Task: estimate the r2SCAN meta-GGA result for SrAu4Sn in F-43m.
Answer: lattice constant a 8.022 Å

Task: estimate the r2SCAN+rVV10 result for lead on the titanium site (Pb_Ti) in TiPdTe4 in #164 (1 of 4 replaced).
Answer: substitution energy 2.1 eV

Q: What does BEEF-vdW give for a (110)-oriented Ca2Ti3O8 surface in #12 (5.2 Å thick layer)?
A: The electron affinity is 4.0 eV.

Q: What does rev-vdW-DF2 give for Sn substituting for As in In4P3As in Pmm2 (1 in 4) (remark: doubtful: it includes the strain energy of another functional's geometry)?
A: The substitution energy is 1.4 eV.

Q: What does GGA-PBEsol give for double perovskite Ba2CaWO6 in #225?
A: The formation energy is -2.9 eV per atom.

Q: What does HSE06 hybrid DFT give for a neutral selenium vacancy (V_Se) in a sheet of ScSeCl (36 atoms per supercell, pure elements as reference) (remark: doubtful: it includes the strain energy of another functional's geometry)?
A: The formation energy is 4.4 eV.

Task: estimate the optB86b-vdW result for an isolated sheet of SnB2O3F2 in #157 (layer number N = 1) (remark: doubtful).
Answer: electron affinity 6.4 eV

Task: estimate the optB88-vdW result for a neutral gold vacancy (V_Au) (next to 4 Ag and 8 Au) in Au2Ag in #141 (24-atom supercell).
Answer: density of states within about 0.4 eV of the Fermi level 0.312 states/eV per atom

Q: What does r2SCAN meta-GGA give for a neutral aluminum vacancy (V_Al) (next to 6 Al and 6 Mo) in Nb3Mo3Al2C4 in #156 (48-atom supercell)?
A: The density of states within about 0.4 eV of the Fermi level is 0.444 states/eV per atom.

Q: What does PBEsol+SOC give for a (110)-oriented Heusler DyPd2In surface (4.7 Å thick layer) (remark: doubtful)?
A: The density of states within about 0.2 eV of the Fermi level is 1.960 states/eV per atom.

Task: estimate the TM result for a (001) film of MoNiB2 (about 13 Å thick (on the ordered crystal's own axes)).
Answer: work function 4.6 eV

Q: What does r2SCAN meta-GGA give for a neutral Te vacancy (next to 3 Bi and 3 Sb) in a sheet of BiSbTe3 (20-atom cell)?
A: The height between the outermost atoms is 7.538 Å, the mean outward shift of the defect site's first shell of neighbours is -0.115 Å and the largest shift of a host atom is 0.542 Å.

Q: What does GGA-PBEsol give for a (10-11)-oriented Au2AgSn4 surface in #166 (11.6 Å thick layer)?
A: The work function is 4.2 eV.

Task: estimate the HSE06+D3 result for an isolated sheet of InSe2 in #12 (2-layer).
Answer: mean distance to the nearest neighbour 2.542 Å, height between the outermost atoms 19.15 Å and mean spacing of the layers 11.12 Å

Q: What does PET-OMAD-S (machine-learned potential) give for Cr3Si-type Ta3Pt?
A: The shear modulus (Hill average) is 98.50 GPa, the Young's modulus (Hill average) is 257.9 GPa, the elastic constant C11 is 421.0 GPa, the elastic constant C12 is 127.1 GPa, the elastic constant C44 is 74.97 GPa and the highest zone-centre vibration of the computed cell is 250.2 cm⁻¹.

Task: estimate the r2SCAN meta-GGA result for a (100)-oriented IrPt4Pd3 surface in #139 (3.9 Å thick layer).
Answer: work function 5.4 eV

Task: estimate the PET-OMAD-S (machine-learned potential) result for the (100) surface of W2GeSi3 in P21/m (9.1 Å film).
Answer: surface energy 2.4 J/m²

Task: estimate the DFT-LDA result for SrAgAl6 in #123 (remark: doubtful: it includes the strain energy of another functional's geometry).
Answer: formation energy -0.2 eV per atom

Task: estimate the r2SCAN+SOC result for a neutral aluminum vacancy (V_Al) (next to 6 Al and 5 Pt) in Pt4Cu2Al9 in #2 (30-atom supercell).
Answer: density of states within about 0.4 eV of the Fermi level 0.232 states/eV per atom

Task: estimate the r2SCAN meta-GGA result for bismuth on the tellurium site (Bi_Te) (4-fold site) in Nb3Sb2Te5 in #217 (1 of 20 replaced).
Answer: calculated widest gap near the Fermi level 0.883 eV and calculated gap between filled and empty levels 0.000 eV

Q: What does SG4 give for a neutral nitrogen interstitial defect (N_i) in KBaTa2O6 in #225 (30-atom supercell)?
A: The density of states within about 0.4 eV of the Fermi level is 0.155 states/eV per atom.

Q: What does GGA-PBEsol give for a (0001)-oriented Bi3Se3O surface in #176 (9.0 Å thick layer)?
A: The surface energy is 0.2 J/m².

Q: What does HSE06 hybrid DFT give for a (110)-oriented Mg4Ag5Bi surface in #123 (4.8 Å thick layer)?
A: The calculated band gap is 0.0 eV.

Task: estimate the rVV10 result for KOsOBr4 in C2/m.
Answer: lowest optical phonon at the zone centre (negative if imaginary) 71.10 cm⁻¹